First-principles data

LAK ΔSCF on r2SCAN geometries run on amorphous InGaZnO4, O atom (neighbours Zn at 2.06 Å (which has 4 O), In at 2.11 Å (5 O), In at 2.15 Å (5 O), In at 2.24 Å (6 O); 2.32 Å from the defect) at an O vacancy (charge +2; the missing O was bonded to 2 In, 1 Ga and 1 Zn; nearest metals In at 2.3 Å, In at 2.3 Å, Zn at 2.5 Å, Ga at 2.9 Å and Ga at 3.2 Å) (remark: not checked against measurements; a learned potential made the glass; without the cell's charged background, about 0.2 eV higher per unit of positive charge) finished: core-level O 1s binding-energy shift (relative to its element's mean in the defect-free film) = 0.81 eV